Computed values

We ran r2SCAN meta-GGA on an O atom (bonded to 4 Ga; 3.24 Å from the defect) at an O vacancy (charge +2; the missing O was bonded to 3 Ga; nearest metals Ga at 2.4 Å, Ga at 2.5 Å, Ga at 2.6 Å, Ga at 3.5 Å and Ga at 3.5 Å) in amorphous Ga2O3 (a-Ga2O3) (remark: such values missed their lab check; a learned potential made the glass; includes a lasting rearrangement of the glass) and found that its electric quadrupole coupling constant C_Q of the O-17 nucleus is -0.86 MHz and its η (EFG) is 0.59.